Simulation summary

crystal, symmetry, system, theory, remark, result
Ga₄B₂N₃P₃, "P3m1, No. 156", at the lattice parameters of Al₄B₂N₃P₃, SCAN, -, density of states within about 0.4 eV of the Fermi level 0.144 states/eV per atom
Pb₃C₂Ge, "P3m1, No. 156", at 1 GPa, WC, -, density of states within about 0.4 eV of the Fermi level 0.240 states/eV per atom
NbGe₂Sb, "P3m1, No. 156", -, r2SCAN+D3(BJ), -, density of states within about 0.4 eV of the Fermi level 0.469 states/eV per atom
Ba3RhVO7, I4mm, -, optB88-vdW, -, density of states within about 0.4 eV of the Fermi level 0.322 states/eV per atom; largest spin moment on one atom 0.000 μB
MnFePd, "I4mm, No. 107", at the lattice parameters of MnFeNi, GGA-PBE, -, density of states within about 0.4 eV of the Fermi level 1.157 states/eV per atom; largest spin moment on one atom 1.375 μB
WTi₃O₈, "P2/m, No. 10", at 5 GPa, LDA (VWN), -, density of states within about 0.4 eV of the Fermi level 0.385 states/eV per atom
Sn2Mo2S7Se, P3m1, +1% uniaxial strain along [11-20], LDA, -, "density of states within about 0.4 eV of the Fermi level 0.196 states/eV per atom; energy relative to the unstrained cell 0.816 meV/atom; uniaxial stress, positive in tension 1.424 GPa"
TiGeSi, "Pmc2₁, No. 26", -, GGA-PBEsol, -, density of states within about 0.4 eV of the Fermi level 0.309 states/eV per atom
Ti2TaVO8, Pmm2, -, GGA-PBE, -, density of states within about 0.4 eV of the Fermi level 0.262 states/eV per atom; spin polarisation near the Fermi level 48.25 %; largest spin moment on one atom 1.508 μB
W₃Mo₂Si₁₀, "Fmmm, No. 69", "+4.5% [100] uniaxial strain, lateral dimensions fixed", GGA-PBEsol, -, "density of states within about 0.4 eV of the Fermi level 0.130 states/eV per atom; energy relative to the unstrained cell 36.19 meV/atom; uniaxial stress, positive in tension 18.36 GPa"
NbW₃Se₈, "Imm2, No. 44", -1.5% [001] uniaxial strain, GFN1-xTB (tight binding), -, "density of states within about 0.4 eV of the Fermi level 0.310 states/eV per atom; energy relative to the unstrained cell 2.054 meV/atom; uniaxial stress, positive in tension -2.348 GPa"
BaHfIr₆Si₄, "P6/mmm, No. 191", -, r²SCAN, doubtful, density of states within about 0.4 eV of the Fermi level 0.320 states/eV per atom